DFT results

Calculations on InGa₅P₃As₃ (space group Cm, #8) (-0.75% (001) biaxial strain) with LDA yield a conduction-band effective mass of 0.08 m0.